Calculated properties

Crystal, Symmetry, Functional, ⟨ε_2^inter⟩ (800–2500 nm)
Y6Al2CO, Fm-3m, r2SCAN meta-GGA, 8.6